Calculated properties

compound; space group; case; theory; average DOS within approximately ±0.2 eV of the Fermi level [states/eV per atom]
NiPd₂RuGe₂; P-4m2; (001)-oriented surface, 12.8-Å-thick slab; PBEsol; 0.892